RPBE predicts that F-doped Σ3 (112)[1-10] symmetric tilt grain boundary of fcc Al (one impurity atom per 0.78 nm²) (remark: the same calculation in r2SCAN missed its lab check) has a segregation energy from a substitutional site in bulk Al (negative if bound) (most stable site) of -0.47 eV.